CuPbAsO4 (P-1) (-0.75% (001) biaxial strain) was studied in PBEsol, where its volume equals 15 Å³ per atom. BaGa2Se2Te2 (Cccm) was studied in PBEsol (remark: doubtful: two programs disagree under PBEsol), where its hole mass (harmonic mean over directions) equals 0.566 m_e. Within HSE06@PBE, chalcopyrite zinc germanium dinitride is found to have a theoretical smallest direct gap of 3.031 eV. In experiments on ZnGeN2 (Pna21), the band gap is 3.2 eV. Cd3Mg3S5Te (P3m1) was studied in HSE06, where its energy of formation equals -1.1 eV per atom. HfNbCSn (P-6m2) (on the lattice of VNbCSn) was studied in HSE06, where its density of states within about 0.2 eV of the Fermi level equals 0.454 states/eV per atom. ordered Mg0.5Cd0.5Sc (Fm-3m) was studied in BLYP, where its energy of formation equals -0.2 eV per atom. In2SSeTe (P21/m) was studied in r2SCAN+D3(BJ), where its energy of formation equals -0.6 eV per atom. Within PBEsol, rubidium barium thorium sulfide (Rb2BaThS4) (P2/m) is found to have an energy of formation of -1.8 eV per atom. lithium lanthanum telluride (LiLaTe2) (R-3m) was studied in PET-MAD-S 1.6 (machine-learned potential), where its volume equals 32 Å³ per atom. InGa4AlP6 (P3m1) was studied in r2SCAN, where its static permittivity equals 11. MgYAuGa intermetallic (F-43m) (-1% strain applied along the [110] axis) was studied in HSE06, where its theoretical band gap equals 0.0 eV. copper indium gallium selenide (Cu2InGaSe4) (I-4) was studied in LDA, where its volume equals 22 Å³ per atom. Hf3Zr5S4 (Cm) was studied in optPBE-vdW, where its energy of formation equals -1.1 eV per atom. RbAlBr5Cl (P1) was studied in PBEsol (remark: doubtful), where its hole mass (harmonic mean over directions) equals 5.205 m_e. Within PBEsol, cobalt aluminum indium germanide (Co4Al2InGe) (Pmmm) is found to have a volume of 12 Å³ per atom. Within PBEsol, PdTeSe (P3m1) is found to have a density of states within about 0.2 eV of the Fermi level of 0.450 states/eV per atom, a mean Fermi velocity of 5.900 10⁵ m/s, a Drude plasma energy (mean over directions) of 5.316 eV, a Drude plasma energy (in the basal plane) of 5.564 eV, a Drude plasma energy (along c) of 4.782 eV and a resistivity times mean free path, ρλ (mean over directions) of 13.31 10⁻¹⁶ Ω m².